Calculated properties

DFT-PBEsol gives WMoSi4 [C2/m] (+1% uniaxial strain along [100]) an atomic volume of 13.5 Å3/atom.

DFT-r2SCAN gives La1 Na1 O6 Sn2 [Imm2] an atomic volume of 12.9 Å3/atom.

SevenNet-l3i5 (machine-learned potential) predicts that As1 In3 Sb2 [Cm] (ordered, space group Imm2) has an atomic volume of 34.2 Å3/atom.

SevenNet-0 (machine-learned potential) predicts that Ca1 O6 Sr1 Zr2 [P4/mmm] has an atomic volume of 14.6 Å3/atom.